r²SCAN+rVV10//rev-vdW-DF2 predicts that the reaction Ru(C2H5)Cp(CO)2* → Ru(CH3CH)Cp(CO)2* + H* on Ru(0001) precovered with 5.0 O per nm² (1.59 nm² cell) (remark: the same calculation in rev-vdW-DF2 missed its lab check on clean surfaces' barriers) has a reaction barrier measured from the adsorbed reactant of 0.50 eV.
RPBE//r²SCAN+rVV10 predicts that the reaction O(surface) + 2 HBr(g) → 2 Br(surface) + H2O(g) on initially bare α-Al2O3(1-102), after replacing 6.6 O per nm² by 2 Br each (1.22 nm² cell) (remark: not checked against measurements; a rebuilt layer, which a real surface needn't reach) has a mean differential reaction energy over the range from zero to this coverage of -0.31 eV and a mean differential reaction energy over the coverage step from 4.1 per nm² to this coverage of 0.05 eV.
ωB97M-V//r²SCAN+rVV10 gives the ligand transfer F* + TiCl4 → Cl* + TiFCl3, which hands Cl to the added Zr atom (originally bonded to 6 F; already with 1 Cl in place of as many F) on β-ZrF4(100) with one added ZrF4 unit (1.54 nm² cell) (remark: r2SCAN+rVV10 missed its lab check on barriers; a higher saddle may lie on the way; a lower path may exist; the saddle may be that of another motion) an activation energy from the adsorbed state of 0.23 eV, an energy of the transition state relative to the isolated reactants of -0.90 eV, a reverse barrier (from the adsorbed state) of 0.08 eV and a highest overall barrier between any state and a later state, with the desorption step counted of 1.20 eV.
rev-vdW-DF2 gives Al(N(CH₃)₂)3 adsorbed on the Al-terminated NiAl(100) surface a ΔE_ZPE upon adsorption of 0.03 eV, a work-function difference between the surface with and without the adsorbate, one adsorbate per 1.49 nm² of -0.54 eV and an ω_max of the adsorbate (harmonic) of 2985 1/cm.
rev-vdW-DF2 predicts that the reaction H2* + I* → HI* + H* on Al/Sc-terminated Al3Sc(111) precovered with 6.0 I per nm² (1.16 nm² cell) (remark: the barrier may be too high, as the path starts above the reactants' lowest state) has a H–H separation in the transition state of the bond undergoing scission of 0.99 Å, a H-I separation at the saddle point for the nascent bond of 1.93 Å, a magnitude of the TS imaginary frequency with the slab atoms held fixed of 60 1/cm, a Q_ads^TS (Bader, net) of -0.72 e and a change in forward activation energy on including zero-point energy of 0.00 eV.
rev-vdW-DF2//r²SCAN+rVV10 predicts that the reaction I(g) → I(surface) on CoSi₂(111) (Si/Co/Si trilayer termination) + 3.6 I/nm² (adsorbed on the bare surface) (1.10 nm² cell) (remark: not checked against measurements) has a mean differential reaction energy over the range from zero to this coverage of -2.56 eV.
r²SCAN+rVV10 predicts that Pca2₁ HfO₂ with 6.25% Y on cation sites, compensated by vacancies on 1.56% of O sites (clamped to the polar phase's (001) plane at +3% biaxial strain, in its own lowest orientation, one quasi-random Hf30Y2O63 cell) (remark: not checked against measurements) has an energy relative to the polar o-phase (Pca2_1) film of -27.3 meV per formula unit.
HSE06 + one-dimensional multiphonon theory predicts that a vacant As site (VAs) in zinc blende aluminum arsenide (net spin 1 μB at charge 0 and 0 μB at charge -1) (remark: one charge is never the lowest (negative U); other routes probably dominate; such values missed their lab check badly, and real capture can be far faster) has a direct multiphonon electron capture cross-section at room temperature, charge state 0 of 3.6e-20 cm², a direct multiphonon electron capture cross-section at 150 K, charge state 0 of 1.7e-20 cm², a direct multiphonon electron capture cross-section at 450 K, charge state 0 of 4.5e-20 cm², a nonradiative electron capture coefficient at room temperature, direct multiphonon emission, for a center initially in charge state 0 of 7.1e-13 cm³/s and an activation energy of the electron capture cross-section near 300 K, charge state 0 of 0.02 eV.
HSE06 on r²SCAN geometries gives a Zn atom (bonded to 4 O at 1.93 to 2.05 Å) in non-crystalline In-Zn oxide of metal composition In:Zn = 1:5 (defect-free, quenched sample 5) (remark: such values missed their lab check; a learned potential made the glass) an electric quadrupole interaction constant C_Q(⁶⁷Zn) of 13.7 MHz.
GGA-PBEsol gives a 3-atom Bi cluster on bare β-Mo₂N(001) (lowest form found, unreacted with the surface) (remark: the same calculation in r2SCAN+rVV10 missed its lab check) an E_b = [n E_adatom/slab − E_cluster/slab − (n − 1) E_slab]/n of -0.45 eV, an energy cost of splitting off one atom as an isolated adatom of 0.01 eV and a mean adsorption energy per atom relative to free atoms (positive = exothermic) of 4.02 eV.
r²SCAN predicts that one oxygen atom introduced into the amorphous TiSi structure (mean over cells, most stable site half filled in equilibrium with ideal triplet O2 gas) (remark: not checked against measurements; a site's energy may be too low, if the glass itself settled; a most stable site has a host atom moved to another place, and a lower one may have been missed; a learned potential made the glass) has a lg(p_gas/bar) at 25 °C of -127.9, a lg(p_gas/bar) at 100 °C of -100.3 and a lg(p_gas/bar) at 400 °C of -51.5.
r²SCAN+rVV10 on r²SCAN geometries gives interstitial Sb in amorphous BN with sp²-hybridized bonding (charge +2, Fermi level at mid-gap, mean over cells' lowest sites) (remark: not checked against measurements; the glass is a bond-switching model; the glass settled further in some cells) a solution energy relative to bulk Sb of 2.52 eV and a solution energy relative to a free Sb atom of -0.27 eV.
RPBE on rescaled r²SCAN geometries predicts that a free-standing 0.22 nm thick (110) film of Ru2Al3 (I4/mmm) (1 atomic layer, 300 K, current along [1-10]) (remark: not checked against measurements) has a ballistic conductance per unit width at E − E_F = -0.2 eV of 3.49 G₀/nm, a ballistic conductance per unit width at E − E_F = -0.1 eV of 3.77 G₀/nm, a ballistic conductance per unit width at E − E_F = +0.1 eV of 3.83 G₀/nm and a ballistic conductance per unit width at E − E_F = +0.2 eV of 3.62 G₀/nm.
r²SCAN+rVV10 on rescaled rev-vdW-DF2 geometries gives Ni in place of one N atom in the top plane of the TiN(100) surface (Ni relaxes off the site) (remark: the same calculation in rev-vdW-DF2 missed its lab check on pure metals) a substitution energy (Ni taken from ferromagnetic solid Ni, N returned to gaseous NH3 minus 3/2 H2) of 3.06 eV and an E_seg (vs. equivalent site 4.3 Å deep, negative when this site is preferred) of -1.74 eV.
r²SCAN predicts that Ga substituting for Ge at the 90° Shockley partial in Ge (germanium) (Fd3̄m) (Burgers vector 1/6⟨112⟩, line along ⟨110⟩, glide plane (111), core structure: glide set, with the single-period reconstruction, one defect per 16.1 Å of line) has a nearest-neighbor distance of Ga in bulk, q = -1 of 2.43 Å and a q_Löwdin(Ga), bulk, defect charge -1 of -0.12 e.
ωB97M-V//ωB97X-D3(BJ) gives the gas-phase ligand exchange Pt(CH₃)₂(cod) + SiH(CH₃)₃ → PtH(CH₃)(cod) + Si(CH₃)₄ (cod: 1,5-cyclooctadiene) (remark: not checked against measurements; part of the path wasn't followed, so the barrier may be higher) a 298 K enthalpy of the transition structure for elementary step 1 of 2 on the singlet PES relative to infinitely separated reactants of 61.8 kJ mol⁻¹.
r²SCAN+rVV10 predicts that the reaction Si2H6(g) → SiH3* + SiH3* (dissociative adsorption; SiH3 goes to the N atom and SiH3 to the Al atom) at two bonded surface atoms (bare Al and bare N) on clean AlN(11-20) (1.07 nm² cell) (remark: this method missed its lab check on barriers; a higher saddle may lie on the way) has an activation energy from the adsorbed state of 0.45 eV, a ΔE‡ relative to separated reactants of -1.31 eV and an activation energy of the backward reaction of 0.95 eV.
PBEsol on r²SCAN geometries gives Ga substituting for Ta in amorphous Ir₄₅Ta₅₅ (mean over sites) (remark: the same calculation in r2SCAN missed its lab check; a learned potential made the glass; some hops end in hardly any well; only 2 sites gave a value; sites were chosen for an easy hop of the host's atom) a vacancy-assisted diffusion activation energy measured from the Ta self-diffusion value (difference of migration barriers, less the binding to the vacancy) of -0.09 eV.
GGA-PBEsol predicts that the band of the C-C stretch of C bonded to three C and Ru (mixed with the antisymmetric deformation of CH3 bonded to C; one mode per cell) at the reacting site after the step Ru(dmbd)(CO)3 → Ru(dmbd)(CO)2* + CO* (dmbd = 2,3-dimethylbutadiene) on bare W(110) (1.1 nm² cell) (remark: such values missed their lab check in r2SCAN+rVV10; the product may have lower forms) has a harmonic frequency of 1377 1/cm.
r²SCAN+rVV10 predicts that a gain peak (mostly the O-H stretch of hydrogen-bonded OH bonded to Si) in the infrared difference spectrum (after less before, reacting groups only, field normal to the surface, 20 cm-1 line width) of the step O-H* + O-MoOCl3* → (O)2MoOCl2* + HCl (earlier: MoOCl4 binds at O-H and loses Cl as HCl) on amorphous SiO₂ with 4.1 OH/nm² (1.5 nm² cell) (remark: such values missed their lab check in r2SCAN+rVV10; one small patch, and a learned potential made the glass; the product may have lower forms) has a harmonic frequency of 3543 1/cm.
r²SCAN gives an O atom (bonded to 1 In and 3 Zn; 2.93 Å from the defect) at an O vacancy (charge 0; the missing O was bonded to 3 In and 1 Zn; nearest metals In at 1.9 Å, Zn at 2.3 Å, In at 2.4 Å, In at 2.5 Å and Zn at 2.8 Å) in amorphous In-Ga-Zn oxide (In:Ga:Zn = 2:1:3) (remark: such values missed their lab check; a learned potential made the glass; it may ionize in a larger cell; the sign means little, as η is near 1) a ¹⁷O C_Q of 2.62 MHz and an electric field gradient asymmetry parameter of 0.99.
HSE06 + one-dimensional multiphonon theory gives the Zn-N pair (ZnGa–NO) in InGaZnO₄ (IGZO) (P2/m) (with its cations ordered, on the O site with 1 Ga + 3 In neighbours at a mean 2.15 Å, net spin 1 μB at charge +3 and 2 μB at charge +2, in a metastable form at charge +2) (remark: it has rearranged away from the named sites; an unsure charge correction; from an extrapolated curve; such values missed their lab check badly, and real capture can be far faster) a direct multiphonon electron capture cross-section at room temperature, charge state +3 of 5.4e-14 cm², a direct multiphonon electron capture cross-section at 150 K, charge state +3 of 4.1e-15 cm², a nonradiative electron capture coefficient at room temperature, direct multiphonon emission, for a center initially in charge state +3 of 1.3e-06 cm³/s and an activation energy of the electron capture cross-section near 300 K, charge state +3 of 0.08 eV.
r²SCAN+rVV10 gives an antiparallel bilayer of GaSe-type InTe in AbbA AccA stacking (sites lettered from the bottom, anions in capitals) (remark: not checked against measurements) a relative stacking energy (reference: AbbA BaaB) of 96.20 meV per unit cell and an interlayer separation measured between the facing planes of atoms of 4.248 Å.
r²SCAN predicts that Fe at the Σ11 (113)[1-10] symmetric tilt grain boundary in fcc Cu (one solute atom per 0.85 nm²) (remark: this method missed its lab check) has a solute segregation energy to the lowest-energy site from a substitutional site in bulk Cu (negative if bound) of -0.03 eV.
r²SCAN+rVV10 gives O₂ on the fluorinated (001) surface of monoclinic ZrO₂ carrying 7.5 bridging F atoms per nm² (coverage 0.93 per nm², intact) a surface deformation energy of 0.02 eV, a deformation energy of the adsorbate of 0.00 eV, an interaction energy of the deformed adsorbate and surface of -0.30 eV, a nonlocal correlation contribution to the adsorption energy (dispersion) of -0.12 eV, a ΔZPE_ads of 0.03 eV and an ω_max of the adsorbate (harmonic) of 1618 1/cm.
r²SCAN+rVV10 gives the reaction Bi (second layer) + Ge (top layer) → Bi (top layer) + Ge (second layer) (direct exchange between the top two layers; the two bonded atoms swap places directly, with no adatom or vacancy to help) on clean Ge(001)-(2×1) surface (2.56 nm² cell) (remark: not checked against measurements) a reaction energy (ΔE_rxn) of -1.02 eV.
r²SCAN+rVV10 predicts that a bilayer of GaSe-type GaInSe2 (Se-In-Ga-Se from the bottom) on GaSe-type GaInSe2 (Se-Ga-In-Se from the bottom) in AbbA CbbC stacking (sites lettered from the bottom, anions in capitals) (remark: not checked against measurements) has a VBM relative to the vacuum level above (at 0.18 of the way from Γ to K) of -5.738 eV, a contribution of layer 1 from the bottom to the valence band maximum of 50 %, a contribution of layer 2 from the bottom to the valence band maximum of 50 %, a conduction band minimum at Γ relative to the top vacuum level of -4.196 eV, a proportion of the conduction-band-edge state localised in layer 1 from the bottom of 50 % and a proportion of the conduction-band-edge state localised in layer 2 from the bottom of 50 %.
ωB97M-V//ωB97X-D3(BJ) predicts that the gas-phase dissociation TiH(vinyl)3⁻ (rearranged) → Ti(vinyl)3 + H⁻ (remark: not checked against measurements) has a reaction energy for dissociation at 0 K of 2.79 eV.
HSE06 on r²SCAN geometries gives an O atom (bonded to 2 Ga and 1 Zn at 1.88 to 1.97 Å) in amorphous InGaZnO_x (In/Ga/Zn molar ratio 1/4/1) (defect-free, quenched sample 6) (remark: such values missed their lab check; a learned potential made the glass) a ¹⁷O C_Q of 2.57 MHz.
r²SCAN gives the Ti-O pair (TiMo–OS) in 2H-molybdenum disulphide (2H polytype, at the measured lattice, charge -2) a S Bader charge (one atom, 2.4 Å from the defect center) of -0.72 e, a ⟨q_Bader⟩ over 2 Mo atoms at 2.4 Å from the defect centre of 1.37 e, a ⟨q_Bader⟩ over 2 S atoms at 2.6 Å from the defect centre of -0.75 e, a ⟨q_Bader⟩ over 2 S atoms at 3.2 Å from the defect centre of -0.75 e, a ⟨q_Bader⟩ over 2 Mo atoms at 3.4 Å from the defect centre of 1.23 e and a ⟨q_Bader⟩ over 2 S atoms at 3.4 Å from the defect centre of -0.67 e.
r²SCAN predicts that an O atom (bonded to 2 In and 2 Ga; 3.02 Å from the defect) at interstitial H (charge -1; as H on metal; nearest metals In at 1.9 Å, In at 2.0 Å, Ga at 3.2 Å, Ga at 3.2 Å and In at 3.5 Å) in non-crystalline In-Ga oxide of metal composition In:Ga = 1:2 (remark: not checked against measurements; a learned potential made the glass; usually not the lowest form at this charge; includes a lasting rearrangement of the glass; without the cell's charged background, about 0.2 eV higher per unit of positive charge; with the core hole its sign may differ) has an O 1s binding energy shift in the initial-state approximation, relative to the O mean in the pristine film of -0.22 eV and an initial-state chemical shift of the O 1s XPS binding energy from the same atom's defect-free value of 0.13 eV.
CCSD(T)//ωB97X-D3(BJ) predicts that RhH₂F₄ + AlH₃ → RhH₃F₃ + AlH₂F (gas-phase ligand exchange) (remark: not checked against measurements; a species has a lower, rearranged form; a species is a high-lying quartet, not what would really form) has a 298 K reaction enthalpy of -339.2 kJ mol⁻¹.